{"compound": "Sc3C2", "space_group": "P-3m1", "method": "r2SCAN+rVV10", "cohesive energy [eV per atom]": 6.22}
{"compound": "3C-SiC", "space_group": "F-43m", "method": "r²SCAN", "cohesive energy [eV per atom]": 6.44, "calculated density [g/cc]": 3.22, "expt.": "cohesive energy 1185 kJ/mol (zinc blende), density 3.217 g/cm³ (β, zincblende, x-ray)"}